DFT results

Si (space group Fd-3m, no. 227), ordered alloy with Ge substituting for 1 of 2 Si atoms, cell formula SiGe, SG F-43m, charge 0, shear plane (111), shear direction [11-2], other σ_ij = 0 by r2SCAN meta-GGA -> true (Cauchy) shear stress when sheared by 21% 7.35 GPa, true (Cauchy) shear stress when sheared by 24.5% 7.60 GPa, true (Cauchy) shear stress when sheared by 28% 7.80 GPa, true (Cauchy) shear stress when sheared by 31.5% 8.03 GPa, true (Cauchy) shear stress when sheared by 35% 7.93 GPa, true (Cauchy) shear stress when sheared by 38.5% 7.60 GPa